Task: estimate the PBEsol, harmonic result for trigonal Tb$_{11}$CdAuGe$_8$Si$_3$O$_{42}$ (#164) (element: Ge).
Answer: lowest optical phonon at Γ (negative if imaginary) by PBEsol 41 cm⁻¹, highest phonon at Γ without the LO shift by PBEsol 811 cm⁻¹, lowest phonon among the waves that double the cell (negative if imaginary) by PBEsol 35 cm⁻¹, most imaginary phonon (negative, or 0 if there is none) by PBEsol 0 cm⁻¹, top of the phonon spectrum by PBEsol 827 cm⁻¹ and mean phonon frequency by PBEsol 377 cm⁻¹